{"compound": "bixbyite In2O3", "space_group": "#206", "system": "N_O-Zn_In, C1 geometry, q = +3", "method": "r²SCAN", "mean distance from N to 2 O neighbours (for the defect's N) [Å]": 1.345, "net spin moment [μB]": 1}
{"compound": "α-Al2O3", "space_group": "R-3c", "system": "Mg on Al's site next to N on O's site, charge +3, C1 symmetry", "method": "r²SCAN", "mean distance from N to 2 O neighbours (for the defect's N) [Å]": 1.365, "net spin moment [μB]": 1}